DFT results

GW (G0W0 from PBE) run on cubic gallium phosphide, under 1 GPa finished: calculated lowest direct bandgap = 2.902 eV [lab value: GaP (zincblende, F-43m) at ambient pressure: smallest direct gap 2.78 eV (300 K)]
GGA-PBEsol run on rock-salt niobium carbide, +0.75% [001] uniaxial strain finished: ab-plane ρ × λ = 7.090 10⁻¹⁶ Ω m², product of resistivity and electron mean free path along the c direction = 7.130 10⁻¹⁶ Ω m², total energy per atom referenced to zero strain = 1.220 meV atom⁻¹, uniaxial stress σ (positive in tension) = 4.818 GPa
GGA-PBEsol run on CaAl2Si2-type Mg2BaAs2 (#164) finished: frequency of the lowest Γ-point optical mode (negative values denote imaginary frequencies) = 91.93 cm⁻¹, direction-averaged lattice contribution to the thermal conductivity at room temperature = 5.813 W m⁻¹ K⁻¹, 300 K lattice thermal conductivity (LTC) transverse to the c axis = 6.215 W m⁻¹ K⁻¹, lattice thermal conductivity κ_L along c at room temperature = 5.008 W m⁻¹ K⁻¹, average lattice thermal conductivity of the isotopically pure crystal at room temperature = 5.883 W m⁻¹ K⁻¹
GGA-PBE run on MoVNb (#107) finished: calculated energy gap = 0.0 eV